In₅N₂P₂As (space group R3m) (+1.6% equibiaxial strain in (0001)) was studied in HSE06 hybrid DFT, where its computed band gap equals 0.0 eV.